## Rb2NaInF6 [I4/m, #87]
PET-MAD-S 1.6 (machine-learned potential) results
remark: doubtful
bulk modulus: 44 GPa

## Cd2MnI5Cl [Cm]
rVV10 results
bulk modulus: 20 GPa

## InGaNAs [Pmn21, #31]
PBEsol results
bulk modulus: 94 GPa

## LaZrCo2Pb2 [P-3m1]
MACE-MPA-0 (machine-learned potential) results
bulk modulus: 89 GPa

## AgSc4AlSe8 [P-42m, #111]
SevenNet-l3i5 (machine-learned potential) results
bulk modulus: 12 GPa

## Ba3Mg2As4 [C2/m, #12]
SOGGA results
bulk modulus: 44 GPa

## Ru2IrSi3 [P4/mmm, #123]
MACE-MPA-0 (machine-learned potential) results
bulk modulus: 303 GPa

## ScAuOSe [Cmme, #67]
MACE-MPA-0 (machine-learned potential) results
bulk modulus: 69 GPa